First-principles data

According to DFT (LDA), a Se-for-Br substitution in BrCl2Rb3 in P-6m2, No. 187 (1 of 4 replaced) has a theoretical widest gap near the Fermi level of 2.819 eV and a theoretical gap between filled and empty levels of 0.000 eV.
At the DFT-PBEsol level, the GaGdO3 (001) surface in C2/m, No. 12 (film 5.8 angstroms in thickness) shows an electron affinity of 4.92 eV.
According to PBE0@PBE, a 2D sheet of BiBr6Sb in R3, No. 146 (layer count 3) has an ionization potential of 7.54 eV.
At the HSE06@PBE level, the ordered In0.5Ga0.5P0.5As0.5 (11-20) surface in R3m, No. 160 (film 6.2 angstroms in thickness) shows an ionization potential of 5.50 eV.
According to MS2, the hexagonal close-packed Ru (0001) surface (film 4.2 angstroms in thickness) (remark: doubtful: it includes the strain energy of another functional's geometry) has a surface energy of 2.99 J/m².
At the DFT-PBE level, the rutile O2Ti (001) surface (film 5.9 angstroms in thickness) shows a surface energy of 0.86 J/m². Experimentally, O2Ti (rutile, P42/mnm) has a mean surface energy of 2.2 J/m² (anhydrous surface).
At the DFT-r2SCAN level, ordered Hf0.25Zr0.75Ge0.5Si1.5 in C2, No. 5 (remark: doubtful: it includes the strain energy of another functional's geometry) shows an energy of mixing from Hf2GeSi3 and Zr2GeSi3 in the C2 structure of 0.454 meV/atom.
At the DFT-PBE level, an In-for-Mg substitution (next to 1 Se and 3 Te) in Mg3SeTe2 in P63mc, No. 186 (1 of 18 replaced) shows a lattice constant a of 4.501 Å, a lattice constant c of 22.05 Å, a mean distance from the doped site to its 4 nearest neighbours of 2.929 Å and a change in volume per atom of 1.370 %.
At the DFT-PBEsol level, Pb substituting for Ti (site 1 of 2) in Ti4C3 in C2/m (under +3% of biaxial strain in the (10-10) plane, 25% Pb) shows a density of states within about 0.4 eV of the Fermi level of 0.560 states/eV per atom.
At the DFT-PBE level, the θ-Al2Cu (100) surface in I4/mcm, No. 140 (film 6.1 angstroms in thickness) shows a work function of 4.54 eV.
According to PBE0, 4H-CSi has a theoretical widest gap near the Fermi level of 3.944 eV and a theoretical gap between filled and empty levels of 3.944 eV. Experiment gives it a band gap of 3.26 eV (4H, below 5 K).
According to DFT-r2SCAN, a neutral S vacancy (next to 1 Nb and 2 W) in a sheet of NbW2S6 (27-atom cell) has a work function of 5.61 eV.
According to DFT-PBE, CoFe in R-3m, No. 166 has a net magnetic moment of 2.00 μB per atom. Experimentally, CoFe (CsCl type (B2), Pm-3m) has a saturation moment per atom of 2.35 μB (atomically ordered).
At the HSE06@PBE level, 2H-Si0.5Ge0.5 shows a theoretical smallest direct gap of 1.099 eV.
According to DFT-HSE06, cristobalite-type BO4P in I-4, No. 82 has a theoretical widest gap near the Fermi level of 9.546 eV and a theoretical gap between filled and empty levels of 9.546 eV.
At the DFT-r2SCAN level, the cuprite Cu2O (111) surface (film 12.1 angstroms in thickness) shows an electron affinity of 4.13 eV. Measurements on Cu2O (cuprite, Pn-3m) find an electron affinity of 3.1 eV (300 K, approximate).
According to PBE+D3, a neutral As vacancy (site 2 of 5) in GaAl4As5 in Cm (30-atom cell, from the pure elements) (remark: doubtful: it includes the strain energy of another functional's geometry) has a formation energy of 3.97 eV.
At the PET-OMat-S (machine-learned potential) level, ordered Cd0.625Hg0.25Zn0.125Se in Cm, No. 8 shows a bulk modulus of 45 GPa.
At the RPBE level, TiAgAl2 in P4/mmm shows a density of states within about 0.4 eV of the Fermi level of 0.508 states/eV per atom.
At the DFT (LDA) level, the alpha-Bi2O3 (100) surface in P21/c, No. 14 (film 10.8 angstroms in thickness) shows an electron affinity of 2.15 eV.
At the revTPSS level, the tetragonal γ-AlLiO2 (001) surface (film 7.8 angstroms in thickness) shows an electron affinity of 2.34 eV.
At the PBE+D3(BJ) level, Bi3SbSeTe5 in Pm, No. 6 (remark: doubtful: the gap is so narrow that the bands may be inverted) shows a mean electron effective mass of 0.12 electron masses.
At the r²SCAN+D3(BJ) level, Cu2SO4 in Fddd shows a volume of 12.2 Å³ per atom.
At the DFT-r2SCAN level, a 2D sheet of ordered MoS1.5Se0.5 in Cm, No. 8 (layer count 2) (remark: doubtful) shows an ionization potential of 5.14 eV.
According to DFT (LDA), the AlB3N2P2 (010) surface in Cm, No. 8 (film 7.6 angstroms in thickness) (remark: doubtful: it includes the strain energy of another functional's geometry) has a surface energy of 0.83 J/m².
According to PET-OMat-S (machine-learned potential), CHf4N3 in Pm-3m, No. 221 has an energy of mixing from HfN and HfC in the Fm-3m structure of -38.56 meV/atom.
According to PBE+D3(BJ), a sheet of Ge5SiAsP5 (remark: doubtful) has an electron affinity of 4.25 eV.
At the r²SCAN+D4 level, the AsGa3Sb2 (11-20) surface in P3m1, No. 156 (film 6.4 angstroms in thickness) shows an ionization potential of 4.95 eV.
At the DFT-PBEsol level, the (11-20) surface of GaAlPSb in R3m (6.3 Å film) shows a mean distance to the nearest neighbour of 2.429 Å, a distance between the film's outermost nuclei of 4.915 Å and a shortest distance between two atoms of 2.329 Å.
At the DFT-PBEsol level, the (010) surface of TiVO4 in Cmmm (6.5 Å film) shows a work function of 5.17 eV.
At the DFT-r2SCAN level, a Hg-for-In substitution in InN3ScY in P3m1, No. 156 (1 of 4 replaced) shows a lattice constant a of 3.358 Å, a lattice constant c of 8.012 Å, a mean distance from the doped site to its 6 nearest neighbours of 2.441 Å and a change in volume per atom of 1.026 %.
At the DFT-PBEsol level, a 2D sheet of ordered PtS0.5Se0.5Te in P3m1, No. 156 (layer count 1) (remark: doubtful: the gap is so narrow that the bands may be crossed or inverted) shows a theoretical smallest direct gap of 0.711 eV.